Simulation summary

| formula | system | functional | remark | d_Cl-Al [Å] | accepted H-bond length (H···acceptor, N donor) [Å] | vertical position with respect to the top non-H surface atom prior to adsorption [Å] |
|---|---|---|---|---|---|---|
| (3NH2 + NH3)/AlN(0001) with one adsorbate on each top-layer Al | Cl atom (bonded to Al; accepting an H bond from N) of intact adsorbed AlMe2Cl, coverage 1.00 × 10¹⁴ cm⁻² | r2SCAN+rVV10 | the slab has an unscreened polarization field | 2.20 | 2.42 | 2.8 |